Computed values

formula & space group & system & method & result \\
\hline
BaPbTi2O6 & Pmm2 & - & PBEsol & a 3.935 angstrom; lattice parameter b 7.856 angstrom; unit-cell edge length c 4.090 angstrom; ρ$_{calc}$ 7.043 g/cc; mean NN distance 2.043 angstrom; distance from lead to the closest atom in its first coordination shell 2.515 angstrom \\
Al$_{2}$AsSb & R3m, #160 & biaxially strained by -2% in the (11$\bar{2}$0) plane & PBE & a 4.178 angstrom; unit-cell edge length c 20.33 angstrom; ρ$_{calc}$ 3.998 g/cc; mean NN distance 2.509 angstrom; distance from antimony to the closest atom in its first coordination shell 2.603 angstrom; d$_{max}$ from Sb to its first coordination shell 2.646 angstrom \\